rev-vdW-DF2 gives MoBr2 adsorbed on Si-terminated tetragonal MoSi2(112) precovered with 12.1 O per nm² (1.24 nm² cell) (remark: the surface itself rearranges; a bond is so stretched that an adsorbate may be little more than its pieces; the layer has a lower arrangement that the search missed; may include a further rebuilding of the surface) a shortest adsorbate-to-substrate Mo–Si bond distance of 2.45 Å, a shortest bond between an Mo atom of the adsorbate and an Mo atom of the surface of 2.78 Å, a shortest adsorbate-to-substrate Br–Si bond distance of 2.26 Å and a length of the Mo–Br bond in the adsorbed state of 2.44 Å.
rev-vdW-DF2 predicts that MoO(OH)Br2 adsorbed on Si-terminated Mo3Si(110) has a shortest adsorbate-to-substrate Mo–Si bond distance of 2.40 Å, a shortest bond between an Mo atom of the adsorbate and an Mo atom of the surface of 2.81 Å, a shortest adsorbate-to-substrate Br–Mo bond distance of 2.85 Å, a shortest adsorbate-to-substrate O–Si bond distance of 1.74 Å, a shortest adsorbate-to-substrate O–Mo bond distance of 2.18 Å and a maximum Mo–Br bond distance in the adsorbate of 2.75 Å.